First-principles data

Nb3MoAl4 in I4mm, no. 107 by r²SCAN+SOC => theoretical E_gap 0.00 eV
V3Cr5 in P4/mmm, no. 123 by DFT-HSE06 => theoretical E_gap 0.00 eV
CoRhF6 in R-3, (11-20) surface, 9.9 Å film by DFT-HSE06 => theoretical E_gap 1.45 eV
BaBi2O6 in P-31m, no. 162, (11-20) facet, 11.2 Å film by DFT-HSE06 => theoretical E_gap 2.75 eV; vs expt.: bulk BaBi2O6 (PbSb2O6 type, P-31m): band gap = 1.93 eV